formula; symmetry; case; functional; remark; result
NbCoMo4; Cmm2; +2.4% biaxial strain in the (001) plane; HSE; -; calculated energy gap 0.0 eV
RbFeSe2; C2/c; -; GGA-PBEsol; -; average volume per atom 28 Å^3/atom
Ti6Ru2ZnCd3; I4mm; -; AM05; doubtful: it includes the strain energy of another functional's geometry; E_mix (ref. Ti3RuZn2 and Ti3RuCd2, both P4/mmm) 15.74 meV atom⁻¹
Nb2ZnC; P63/mmc; -1% biaxial strain in the (10-10) plane; r²SCAN; without LO-TO splitting; highest-frequency Γ mode without LO–TO splitting 663 cm-1